[r2SCAN with half a core hole] amorphous InGaZnO4 of low density (4.75 g/cm³), O atom (of a hydroxyl; neighbours Ga at 1.87 Å (which has 4 O), Ga at 1.90 Å (4 O); H at 1.000 Å; 1.0 Å from the defect) at interstitial H (charge +1; as a hydroxyl; nearest metals Ga at 2.5 Å, Ga at 2.5 Å, Zn at 2.6 Å, In at 2.9 Å and In at 3.2 Å), 1 eV broadening, energy scale calibrated to ZnO's measured peak (remark: not checked against measurements; a learned potential made the glass; the structure isn't a minimum in HSE06): O K-edge XAS peak cross-section (1st of 2 peaks) = 1.48 Mb, O K-edge XANES peak height (absolute cross section, 2nd of 2 peaks) = 1.44 Mb